Computed values

Pd5Cu3 (P4/mmm), +2.25% shear strain between [100] and [001] / r²SCAN / mean nearest-neighbour distance: 2.594 Å / smallest first-neighbour distance of palladium: 2.594 Å / longest center-to-vertex distance in the Pd coordination polyhedron: 2.820 Å
WVO4 (I41md), +3% uniaxial strain along [100], other dimensions held / r²SCAN / mean nearest-neighbour distance: 1.949 Å / smallest first-neighbour distance of vanadium: 1.881 Å / longest center-to-vertex distance in the V coordination polyhedron: 2.200 Å